Computed values

* Ba3Sn2As4 (P2_1/c), uniaxial strain ∥ [001]: +2.4%: LDA mh* (harmonic average over directions) 1.246 mₑ, E_strain 2.767 meV per atom, tension-positive uniaxial stress 1.203 GPa